First-principles data

formula & symmetry & functional & MLIP atomic volume at 300 K with phonon contributions [Å³/atom] \\
\hline
Cu4PS & P4/mmm & a learned potential, at 300 K with vibrations, on a structure that the potential relaxed and DFT didn't & 14.19 \\